First-principles data

formula  symmetry  method  remark  formation energy referenced to the Pm-3m phases of RhAl and CuAl [meV atom⁻¹]
Al2CuRh  P4/mmm  RPA@r2SCAN  doubtful: the cell and its end members may not have kept one structure  -13.87